Simulation summary

Compound, Space group, System, Theory, Remark, Calculated VBM–CBM gap [eV]
Zr2BiO2, I4/mmm, "(101) surface, 10.6 Å film", DFT-PBEsol, -, 0.00
Ta4W, "I4/m, #87", "(100) surface, thickness t = 7.3 Å", DFT-PBEsol, -, 0.00
CsPbBiCl6, "P312, #149", "(11-20) surface, thickness t = 11.0 Å", DFT-HSE06, -, 4.26
BaTlAs, "P3m1, #156", "(11-20) surface, thickness t = 4.6 Å", DFT-PBEsol, -, 0.00
Cs2VOF5, I4mm, "(100) surface, 12.4 Å film", DFT-HSE06, "doubtful: the run may have ended in a false, metastable or unconverged electronic or spin state", 4.59
HBiSe2O6, "Cmc21, #36", "sheet, 1 layer thick", HLE16, -, 4.12
PdNi2Al3, P4/mmm, "(110) surface, 4.1 Å film", DFT-PBEsol, -, 0.00
La3InSn3, "C2/m, #12", "(001) surface, thickness t = 14.7 Å", DFT-HSE06, -, 0.00